First-principles data

Q: What does DFT (r2SCAN) give for Cr3IrO7F [Amm2]?
A: The ρ is 6.64 g/cm³, the energy relative to competing phases is -4 meV atom⁻¹, the cohesion energy is 5.22 eV/atom and the total DOS at the Fermi energy is 0.17 per eV per atom.

Q: What does DFT (r2SCAN) give for Na2LiAs [P63/mmc]?
A: The electronic part of the relative permittivity at the r²SCAN level is 6.49.

When YF3 (orthorhombic, Pnma) is measured, the formation enthalpy is -410.7 kcal/mol (298 K).
Q: What does DFT (r2SCAN) give for yttrium trifluoride (YF3) [Pm-3m]?
A: The formation energy per atom is -4.38 eV/atom.

Q: What does DFT (r2SCAN) give for Na2PdS2 [Cmc21]?
A: The atomic volume is 19.9 A^3/atom.